Calculated properties

LDA gives HfPtZn4 [P6/mmm] a density of states within about 0.2 eV of the Fermi energy of 0.267 states/eV per atom.
LDA predicts that YAuO₂ [No. 166] has an average electronic part of the relative permittivity of 5.628, a mean long-wavelength refractive index of 2.372 and a birefringence (n_e − n_o) of -0.119.
r2SCAN predicts that Zr4CoPd [P4/mmm] (remark: doubtful) has a cell volume per atom of 19.4 Å³ per atom.
RPA@r²SCAN gives RbKNaAs [No. 216] (remark: doubtful: it includes the strain energy of another functional's geometry) a formation energy per atom of -0.45 eV per atom.
BEEF-vdW predicts that NiAl₄ [No. 166] has a ρ_0λ along c of 7.435 10⁻¹⁶ Ω m².
LDA predicts that Cd3As2O8 [P-1] (on the lattice of Cu3As2O8) has a calculated band gap of 1.51 eV.
PET-OMAD-S (machine-learned potential) predicts that VGeBi [No. 107] (remark: without LO-TO splitting) has a highest phonon wavenumber at q = 0 (without LO–TO splitting) of 231 cm^-1.
optB88-vdW predicts that Ta₅Pt [No. 12] has a cell volume per atom of 17.6 Å³ per atom.
PBEsol predicts that W₅NbAl₂ [No. 115] has a softest optical mode frequency at q = 0 (negative if unstable) of 123.0 cm^-1, a ρ_ph(300 K) in the ab plane of 24.09 μΩ cm, a phonon-induced electrical resistivity in the c direction at 300 K of 23.83 μΩ cm, an EPC constant λ of 0.260 and an electron mean free path at 300 K of 8.633 nm.
MS1 predicts that TiV₂Ir [No. 216] has a cell volume per atom of 13.9 Å³ per atom.
HSE06+BSE gives LaYO₃ [No. 164] (2 + 2 superlattice) a n(589 nm) with excitonic effects of 2.153.
PBEsol predicts that CsTaOBr2Cl2 [C2] has a v_t (polycrystal) of 1.419 km s⁻¹ and a θ_D from the mean sound velocity of 154.4 K.
r2SCAN predicts that Ti₂MoNi [No. 225] has a cell volume per atom of 14.4 Å³ per atom.
SevenNet-l3i5 (machine-learned potential) predicts that MgHgZnCdTe₄ [No. 8] (-2% biaxial strain in the (010) plane) (remark: without LO-TO splitting) has a highest phonon wavenumber at q = 0 (without LO–TO splitting) of 232 cm^-1.
r2SCAN gives Mg₄Sn₃GeAs₈ [No. 1] an effective mass of electrons of 0.10 mₑ.
PBEsol predicts that LiBiF₆ [No. 149] (remark: without LO-TO splitting) has a highest phonon wavenumber at q = 0 (without LO–TO splitting) of 536 cm^-1.
PBEsol predicts that Ni5PdB6 [Cm] has a calculated band gap of 0.00 eV.
MACE-MPA-0 (machine-learned potential) predicts that MgInZr₈Au₂ [No. 139] (remark: without LO-TO splitting) has a highest phonon wavenumber at q = 0 (without LO–TO splitting) of 245 cm^-1.
r2SCAN gives Sc3CoAu2 [P4/mmm] a density of states within about 0.2 eV of the Fermi energy of 0.591 states/eV per atom, a spin polarisation near the Fermi level of 12.85 %, a G_H of 45.10 GPa, a Hill-averaged Young's modulus of 119.2 GPa, a C11 of 168.6 GPa and a C12 of 65.40 GPa.
revPBE0 predicts that LiLa₂AuO₂Se₂ [No. 115] has a calculated band gap of 2.91 eV.
PBEsol+D3(BJ) predicts that ZnCdOS [No. 9] (remark: doubtful: it includes the strain energy of another functional's geometry) has a formation energy per atom of -0.96 eV per atom.
LDA gives Rb2Ca2H4ClF [I4/mmm] a formation energy per atom of -1.32 eV per atom.
HSE06 gives PtAg₂Au [No. 123] (remark: doubtful: the cell and its end members may not have kept one structure) a formation energy referenced to the Pm-3m phases of PtAg₃ and PtAu₃ of -34.16 meV per atom.
HLE17 predicts that hexagonal diamond Si has a calculated E_g (direct) of 1.748 eV. Measurements on Si (phase not stated) find a smallest direct gap of 3.4 eV (4 K).